First-principles data

* alpha-quartz SiO2 (space group P3221), Al migration by the interstitial mechanism, path: the lowest for long-range travel along one line, charge +3: r²SCAN (remark: a rival form or path lies close; not checked against measurements) lowest principal value of the elastic dipole difference, saddle point minus orientation-averaged ground state (positive = expansive) -5.0 eV, middle principal value of the elastic dipole difference between the transition state and the orientational average of the ground state, positive for expansion -1.0 eV, max. principal value of the migration dipole tensor, transition state minus orientational average of the ground state (> 0 for expansion) 2.3 eV